Calculated properties

Calculations on the 119Sn Mössbauer spectrum of CaSnTeO6 (P-31c) with r²SCAN yield a Sn Mössbauer isomer shift with respect to CaSnO3 or SnO2 of 0.14 mm/s, a Sn Mössbauer ΔE_Q of -0.56 mm/s, an electric field gradient (EFG) V_zz at tin nuclei of 6.70 ×10²¹ V/m² and an asymmetry parameter η of the Sn EFG tensor of 0.00.
With r²SCAN, we obtain for the 119Sn Mössbauer spectrum of Ca2Au9Zn2Sn (C222) a Sn Mössbauer isomer shift with respect to CaSnO3 or SnO2 of 1.78 mm/s, a Sn Mössbauer ΔE_Q of 0.41 mm/s, an electric field gradient (EFG) V_zz at tin nuclei of -4.92 ×10²¹ V/m² and an asymmetry parameter η of the Sn EFG tensor of 0.22.
Calculations on the 119Sn Mössbauer spectrum of BaPd2SnSb (P4/nmm) with r²SCAN yield a Sn Mössbauer isomer shift with respect to CaSnO3 or SnO2 of 1.91 mm/s, a Sn Mössbauer ΔE_Q of 0.25 mm/s, an electric field gradient (EFG) V_zz at tin nuclei of -3.03 ×10²¹ V/m² and an asymmetry parameter η of the Sn EFG tensor of 0.00.
Calculations on Sn-119 Moessbauer spectrometry of AuInSn (No. 131) with r²SCAN yield a Sn Mössbauer isomer shift with respect to CaSnO3 or SnO2 of 2.47 mm/s, a Sn Mössbauer ΔE_Q of -0.15 mm/s, an electric field gradient (EFG) V_zz at tin nuclei of 1.82 ×10²¹ V/m² and an asymmetry parameter η of the Sn EFG tensor of 0.00.
With r²SCAN, we obtain for Sn-119 Moessbauer spectrometry of TiPd5Sn (No. 123) a Sn Mössbauer isomer shift with respect to CaSnO3 or SnO2 of 1.68 mm/s, a Sn Mössbauer ΔE_Q of 0.66 mm/s, an electric field gradient (EFG) V_zz at tin nuclei of -7.98 ×10²¹ V/m² and an asymmetry parameter η of the Sn EFG tensor of 0.00.
Calculations on Sn-119 Moessbauer spectrometry of K3LiPb2Sn2 (No. 63) with r²SCAN yield a Sn Mössbauer isomer shift with respect to CaSnO3 or SnO2 of 2.35 mm/s, a Sn Mössbauer ΔE_Q of -0.56 mm/s, an electric field gradient (EFG) V_zz at tin nuclei of 6.36 ×10²¹ V/m² and an asymmetry parameter η of the Sn EFG tensor of 0.61.
Calculations on the 119Sn Mössbauer spectrum of Hf3SnB (Cmcm) with r²SCAN yield a Sn Mössbauer isomer shift with respect to CaSnO3 or SnO2 of 1.72 mm/s, a Sn Mössbauer ΔE_Q of -1.38 mm/s, an electric field gradient (EFG) V_zz at tin nuclei of 15.6 ×10²¹ V/m² and an asymmetry parameter η of the Sn EFG tensor of 0.63.
With r²SCAN, we obtain for Sn-119 Moessbauer spectrometry of ScMgSn (No. 62) a Sn Mössbauer isomer shift with respect to CaSnO3 or SnO2 of 1.78 mm/s, a Sn Mössbauer ΔE_Q of -0.77 mm/s, an electric field gradient (EFG) V_zz at tin nuclei of 9.22 ×10²¹ V/m² and an asymmetry parameter η of the Sn EFG tensor of 0.13.
Calculations on the 119Sn Mössbauer spectrum of Nb4SnC2N (P-6m2) with r²SCAN yield a Sn Mössbauer isomer shift with respect to CaSnO3 or SnO2 of 2.02 mm/s, a Sn Mössbauer ΔE_Q of 2.24 mm/s, an electric field gradient (EFG) V_zz at tin nuclei of -27.1 ×10²¹ V/m² and an asymmetry parameter η of the Sn EFG tensor of 0.00.
Calculations on Sn-119 Moessbauer spectrometry of Ca3Sn2S7 (No. 55) with r²SCAN yield a Sn Mössbauer isomer shift with respect to CaSnO3 or SnO2 of 1.27 mm/s, a Sn Mössbauer ΔE_Q of 0.68 mm/s, an electric field gradient (EFG) V_zz at tin nuclei of -7.90 ×10²¹ V/m² and an asymmetry parameter η of the Sn EFG tensor of 0.51.
With r2SCAN+rVV10, we obtain for Sn-119 Moessbauer spectrometry of C14H16N4O4Sn (No. 2) a Sn Mössbauer isomer shift with respect to CaSnO3 or SnO2 of 1.36 mm/s, a Sn Mössbauer ΔE_Q of 4.51 mm/s, an electric field gradient (EFG) V_zz at tin nuclei of -54.0 ×10²¹ V/m² and an asymmetry parameter η of the Sn EFG tensor of 0.21.
Calculations on the 119Sn Mössbauer spectrum of Au6ZnSn (C2/m) with r²SCAN yield a Sn Mössbauer isomer shift with respect to CaSnO3 or SnO2 of 2.40 mm/s, a Sn Mössbauer ΔE_Q of 0.48 mm/s, an electric field gradient (EFG) V_zz at tin nuclei of -5.74 ×10²¹ V/m² and an asymmetry parameter η of the Sn EFG tensor of 0.06.
With r²SCAN, we obtain for the 119Sn Mössbauer spectrum of La2CuSnS5 (Cmc21) a Sn Mössbauer isomer shift with respect to CaSnO3 or SnO2 of 2.88 mm/s, a Sn Mössbauer ΔE_Q of 0.28 mm/s, an electric field gradient (EFG) V_zz at tin nuclei of -3.37 ×10²¹ V/m² and an asymmetry parameter η of the Sn EFG tensor of 0.12.
Calculations on the 119Sn Mössbauer spectrum of SrLaFeSnO6 (Pc) with r²SCAN yield a Sn Mössbauer isomer shift with respect to CaSnO3 or SnO2 of 0.17 mm/s, a Sn Mössbauer ΔE_Q of -0.08 mm/s, an electric field gradient (EFG) V_zz at tin nuclei of 0.94 ×10²¹ V/m² and an asymmetry parameter η of the Sn EFG tensor of 0.68.
Calculations on Sn-119 Moessbauer spectrometry of La6SnP4 (No. 63) with r2SCAN+rVV10 yield a Sn Mössbauer isomer shift with respect to CaSnO3 or SnO2 of 1.96 mm/s, a Sn Mössbauer ΔE_Q of 0.20 mm/s, an electric field gradient (EFG) V_zz at tin nuclei of 2.12 ×10²¹ V/m² and an asymmetry parameter η of the Sn EFG tensor of 0.99.
Calculations on Sn-119 Moessbauer spectrometry of YAg2SnS4 (No. 119) with r²SCAN yield a Sn Mössbauer isomer shift with respect to CaSnO3 or SnO2 of 2.88 mm/s, a Sn Mössbauer ΔE_Q of 0.03 mm/s, an electric field gradient (EFG) V_zz at tin nuclei of -0.40 ×10²¹ V/m² and an asymmetry parameter η of the Sn EFG tensor of 0.09.